Calculated properties

[RPBE//rev-vdW-DF2] SiI3OCH(CH3)2* → SiI2OCH(CH3)2* + I* on the Si/Ti-terminated C54-TiSi2(131) surface (lattice parameters a < b < c) (remark: an adsorbate has partly split; it probably has a faster way to split): activation barrier relative to the adsorbed reactant = 0.01 eV
[r²SCAN+rVV10] adsorbate-free Pt(111), reaction WF5* → WF4* + F* (further dissociation; following WF6 → WF5* + F*; the grafted W is bonded to one Pt of the surface), slab model with a 1.07 nm² lateral cell (remark: not checked against measurements; its electronic state is in doubt): E_rxn = 0.73 eV
[rev-vdW-DF2 with HSE06 band edges] 2H-MoTe2, Li interstitial (Li_i), using elemental reference phases for the atomic chemical potentials (remark: a lower state may be missing; not checked against measurements): formation energy with the Fermi level at midgap = -0.58 eV, energetically most favorable charge state, Fermi level halfway between VBM and CBM = 1 e
[HSE06 ΔSCF on r²SCAN+rVV10 geometries] Si(100)-(2×1), with one H on each dimer atom, C atom (in C6H14O3V; bonded to 3 H and C; one of 4 alike) of the adsorbed product of the step Si-H* + VO(OiPr)3 → Si-VO(OiPr)2* + iPrOH, coverage 0.85 per nm² (remark: its lab check passed, but had no case like this; the product may have lower forms): E_B(C 1s) (adsorbate-free surface E_vac = 0, calibrated to one experimental line) = 289.71 eV
[PBE0-D3(BJ)/SMD//B3LYP-D4] SiGe etching by aqueous HF2⁻ plus NH4⁺ (cluster Ge(SiH3)2(OH)-SiH3, Ge-Si bond broken), 3 extra explicit H2O, [preassociated etchant] = 1 M, direct route, no adduct (remark: this method missed its lab check; the change with temperature is unreliable; ωB97M-V's barriers for Ge and SiGe are far above those from measured etch rates): log10 k (Eyring, per bond, k in s⁻¹, 80 °C, 1 M preassociated etchant) = -11.4
[binary-encounter-Bethe (BEB) theory on G0W0 levels//ωB97X-D3(BJ)] gaseous InMe2(NMe2), name: (dimethylamido)dimethylindium (remark: not checked against measurements): electron-impact ionization rate constant (Maxwellian EEDF, T_e = 2 eV) = 8.1e-16 m³/s, electron-impact ionization rate constant (Maxwellian EEDF, T_e = 3 eV) = 5.3e-15 m³/s, electron-impact ionization rate constant (Maxwellian EEDF, T_e = 5 eV) = 3e-14 m³/s, electron-impact ionization rate constant (Maxwellian EEDF, T_e = 10 eV) = 1.5e-13 m³/s
[r²SCAN molecular dynamics] chlorinated monoclinic HfO2(-111), with 2.3 terminal Cl and 6.9 bridging Cl per nm², one impact of a neutral 15 eV Ar atom, incident along the normal, aimed at a point 0.1 Å from the highest Hf atom, on a line that passes 0.10 Å from Hf at the top and 1.27 Å from O 1.5 Å below the top, slab at 0 K (remark: one trajectory, not a mean): largest depth attained by Ar along the inward normal from the uppermost host atom (negative above it) = -1.74 Å, projectile–Cl d_min over the whole run = 2.28 Å, projectile–Hf d_min over the whole run = 1.84 Å, projectile–O d_min over the whole run = 2.57 Å, maximum E_recoil over all O atoms of the slab = 0.19 eV, maximum E_recoil over all Hf atoms of the slab = 3.12 eV
[r²SCAN-D4/SMD//B3LYP-D4] the aqueous cleavage of the B-O bond of B(OH)2-OSi(OH)3 (a cluster model of borosilicate glass) by OH⁻, 4 further explicit waters, etchant at 1 mol/L, associative path (remark: this method missed its lab check): Gibbs energy of activation at 25 °C taken as the largest increase from the reactants or any preceding minimum = 38.6 kJ/mol, log10(k_Eyring/s⁻¹) per bond at 25 °C with 1 mol/L etchant = 6.0
[r²SCAN+rVV10] initially bare 4H-SiC(11-20), after adsorbing 11.2 HCl per nm², 1.07 nm² cell (remark: a rebuilt layer, which a real surface needn't reach; from a provisional projection): mean H-C ICOHP for added H bonded to 1 C = -8.41 eV, mean hydrogen–carbon bond order (ICOBI) for added hydrogen bound to 1 C = 0.88
[HSE06] α-Al2O3, N-Cu pair (N_O–Cu_i), charge +3, spin 3/2, about C1 symmetry, nucleus: Cu with 5 O at 1.91 to 1.98 Å, 1 N at 1.93 Å and 1 Al at 2.28 Å, part of the defect, 1.93 Å from the atom with the most spin: spin density integrated over the atom's Voronoi cell = 0.943 electrons, integrated s spin density inside the atomic PAW sphere = -0.011 electrons, p contribution to the site's PAW-sphere spin magnetisation = -0.014 electrons, d-orbital spin population in the atom's PAW sphere = 0.965 electrons
[HSE06 on r²SCAN+rVV10 geometries] monoclinic ZrO2 (P21/c) alloyed with Sn at 6.25% of the metal sites, Zr30Sn2O64 SQS supercell, one configuration, matched to the polar phase's (111) plane at 0% biaxial strain, own lowest-energy orientation (remark: not checked against measurements; the monoclinic phase is strongly distorted): highest occupied energy level vs. that of the ferroelectric Pca2_1 film, aligned on the anions = -0.21 eV, conduction-band offset relative to the polar Pca21 film (anion-aligned) = 0.10 eV
[HSE06] hafnon (HfSiO4), B-F pair (B_Si–F_O), charge +1, spin 1/2, about Cs symmetry, nucleus: F with 2 Hf at 2.10 to 2.23 Å, 1 B at 2.23 Å and 1 O at 2.39 Å, part of the defect, 2.42 Å from the atom with the most spin: spin density integrated over the atom's Voronoi cell = -0.001 electrons
[binary-encounter-Bethe (BEB) theory on Hartree-Fock orbitals with an ωB97M-V threshold] gaseous NiCl(NH2), name: amidochloronickel (remark: not checked against measurements; its ionization threshold is unsure): electron-impact total ionization cross section (TICS) at 10 eV = 0.0137 Å², electron-impact total ionization cross section (TICS) at 12 eV = 0.210 Å²
[r²SCAN] a-InGaZnO (In:Ga:Zn = 3:1:2), O atom (bonded to 1 In, 1 Ga and 2 Zn; to 2 In and 2 Zn without the defect; 2.83 Å from the defect) at interstitial H (charge -1; as a hydroxyl; nearest metals In at 2.5 Å, In at 2.6 Å, Zn at 2.6 Å, Zn at 2.7 Å and Zn at 2.7 Å) (remark: such values missed their lab check; a learned potential made the glass; metals trap two of the electrons, and in HSE06 such forms are almost never as stable as charge +1; includes a lasting rearrangement of the glass): oxygen-17 quadrupolar coupling C_Q = 2.16 MHz, EFG asymmetry parameter η = 0.87
[ωB97X-D3(BJ)] gaseous Nb(CH3O)4(HCOO): molecular dipole moment = 0.61 D
[r²SCAN+rVV10] P42/nmc tetragonal ZrO2, Al on 12.5% of cation sites, compensating O vacancies on 3.12% of O sites, Zr28Al4O62 SQS supercell, one configuration, matched to the polar phase's (001) plane at -2% biaxial strain, own lowest-energy orientation (remark: this method missed its lab check; the tetragonal cell is distorted, and is tetragonal only on average): mean strain-clamped static permittivity, electronic plus ionic = 25.5, static κ normal to the film at fixed strain, in-plane fourfold axis = 28.2, minimum principal value of the static relative permittivity tensor at fixed strain = 22.6, ε_2^S (static, ε_1^S ≤ ε_2^S ≤ ε_3^S, principal values) = 25.6, largest principal static relative permittivity ε^S = 28.3
[HISS] interstitial O near the interface of Al2O3 on cation-terminated In0.5Ga0.5As(001), 0.7 Å into the In0.5Ga0.5As from interface 2, the lower cation-terminated (001) face of In0.5Ga0.5As against Al2O3, bonded to 1 Al + 1 Ga + 1 In at charge 0, bonded to 1 Al + 1 Ga at charge -2 (remark: one site in one model; the defect moves or rebonds away from this site; not converged with the cell's size; the same calculation in HSE06 missed its lab check): disproportionation energy U_eff for 2 D^q → D^(q+1) + D^(q−1), q = -1 = -1.23 eV
[r²SCAN] a-InGaZnO (In:Ga:Zn = 1:3:2), O atom (bonded to 1 In, 1 Ga and 1 Zn; 3.42 Å from the defect) at interstitial H (charge +1; as a hydroxyl; nearest metals Ga at 2.4 Å, In at 2.6 Å, Ga at 2.7 Å, Zn at 2.9 Å and Ga at 3.2 Å) (remark: such values missed their lab check; a learned potential made the glass): oxygen-17 quadrupolar coupling C_Q = 5.39 MHz, EFG asymmetry parameter η = 0.17
[r²SCAN] ZrHfO4 (space group Pc, #7), substitutional Al on the Zr site (Al_Zr), orthorhombic (polar), alternately stacked (001) planes of Hf and Zr, defect charge -1, C1 point symmetry: Al–O separation averaged over 3 neighbours of the defect's aluminum atom (96-site supercell, single-k-point sampling) = 1.933 Å, total spin magnetic moment = 0 μ_B
[r²SCAN on r²SCAN+rVV10 geometries] freestanding (112)-oriented tetragonal ZrO2 (P42/nmc) thin film with a thickness of 8 cation layers, Miller indices based on a 3.6 × 3.6 × 5.2 Å unit cell, each surface carrying 1 extra O in peroxide form per 37 Å² cell (remark: not checked against measurements; the bare film is only metastable): adsorption energy per O atom as peroxide, relative to the bare film and O2 (negative if favorable) = -0.370 eV
[r²SCAN+rVV10//rev-vdW-DF2] the reaction Ni(iPr-amd)2* → Ni(iPr-amd)* + iPr-amd* on Ni/Si-terminated NiSi(111) precovered with 3.9 Cl per nm², 1.54 nm² cell, iPr-amd: N,N'-diisopropylacetamidinate (remark: the same calculation in rev-vdW-DF2 missed its lab check on clean surfaces' barriers; the saddle has no imaginary mode on a rigid slab; the layer rearranges into a higher form than its reference, and a lower one may exist; the search may have missed a lower arrangement of the layer; the clean surface was searched harder than the layer; it binds differently on the clean surface; the clean surface's value is doubtful): E_TS(covered) − E_TS(clean), both relative to the gas phase = 0.90 eV
[HISS] V_O+NH near the interface of amorphous SiO2 on amorphous InGaZnO4, 3.3 Å from interface 1 on the amorphous InGaZnO4 side (remark: one site in one model; includes a wider rearrangement of the stack; a lower structure may be missing; the passivant doesn't stay bonded at the defect; an unsure charge correction; its depth differs with its charge; not checked against measurements): energy of the passivating reaction with atom exchange against N2 and H2 molecules (negative when exothermic), Fermi level mid-gap in amorphous InGaZnO4 = 0.82 eV, passivation reaction energy (negative if exothermic) from NH3, releasing H2, Fermi level at mid-gap of amorphous InGaZnO4 = 2.05 eV
[r²SCAN ΔSCF on r²SCAN+rVV10 geometries] (101) face of alpha-cristobalite SiO2 carrying 4.9 hydroxyls per square nanometre as single silanols, C atom (in C6H20HfN3O3Sn; bonded to 3 H and N; C-N 1.45 Å; one of 4 alike) of the adsorbed product of the step Sn-O-H* + Hf(NMe2)4 → Sn-O-Hf(NMe2)3* + HNMe2 (earlier: SnCl4 binds at O-H and loses Cl as HCl, then H2O replaces the grafted group's Cl with OH, releasing HCl (three times)), surface concentration Γ = 0.61 nm⁻² (remark: not checked against measurements; the product may have lower forms): C 1s binding-energy shift relative to gas-phase Hf(NMe2)4 (C bonded to 3 H and N), averaged over 8 atoms of this kind = 0.16 eV, initial-state contribution to the C 1s core-level binding-energy shift relative to C bonded to 3 H and N in gaseous Hf(NMe2)4, averaged over 8 such atoms = 0.70 eV, final-state effect on the carbon 1s binding-energy shift relative to carbon bonded to 3 H and N in gas-phase Hf(NMe2)4, averaged over 8 such sites = -0.54 eV
[r²SCAN] amorphous Ga-Zn oxide (Ga:Zn = 1:2), O atom (bonded to 1 Ga and 3 Zn; to 1 Ga and 2 Zn without the defect; 3.36 Å from the defect) at an O vacancy holding one H (charge -1; as H on metal; the missing O was bonded to 1 Ga and 3 Zn; nearest metals Ga at 1.8 Å, Zn at 2.1 Å, Zn at 2.2 Å, Zn at 2.8 Å and Zn at 3.2 Å) (remark: not checked against measurements; a learned potential made the glass; metals trap two of the electrons, and in HSE06 such forms are almost never as stable as charge +1; without the cell's charged background, about 0.2 eV higher per unit of positive charge; with the core hole its sign may differ): O 1s BE shift (initial state only) vs. mean O BE of the defect-free film = 0.39 eV, initial-state oxygen 1s core-electron binding energy minus that of the same atom without the defect = 0.12 eV